Calculated properties

We ran HSE06 on r²SCAN geometries on an In atom (bonded to 4 O; to 5 O without the defect; 2.73 Å from the defect) at an O vacancy holding two H (charge +2; as one H on metal and a hydroxyl; the missing O was bonded to 2 In and 1 Ga; nearest metals Ga at 1.9 Å, In at 2.7 Å, Ga at 3.0 Å, Ga at 3.2 Å and In at 3.4 Å) in amorphous In-Ga oxide (In:Ga = 1:2) (remark: such values missed their lab check, which had only other elements; a learned potential made the glass) and found that its quadrupole coupling C_Q of ¹¹⁵In is 298 MHz.
When an In atom (bonded to 6 O; 3.81 Å from the defect) at interstitial H (charge -1; as H on metal; nearest metals Zn at 1.6 Å, In at 1.8 Å, Zn at 2.4 Å, Zn at 2.9 Å and Zn at 3.1 Å) in amorphous In-Zn oxide (In:Zn = 1:2) is calculated with r²SCAN (remark: such values missed their lab check, which had only other elements; a learned potential made the glass; usually not the lowest form at this charge), the quadrupole coupling C_Q of ¹¹⁵In is 229 MHz and the field-gradient asymmetry η is 0.67.